First-principles data

r2SCAN run on a-InGaZnO₄, O atom (bonded to 1 In, 1 Ga and 1 Zn; 3.04 Å from the defect) at an O vacancy holding one H (charge -1; as H on metal; the missing O was bonded to 2 In, 1 Ga and 1 Zn; nearest metals In at 1.6 Å, In at 2.0 Å, Zn at 2.2 Å, Ga at 3.3 Å and Ga at 3.4 Å) (remark: such values missed their lab check; a learned potential made the glass; metals trap two of the electrons, and in HSE06 such forms are almost never as stable as charge +1) finished: oxygen-17 quadrupolar coupling C_Q = 4.12 MHz, EFG asymmetry parameter η = 0.79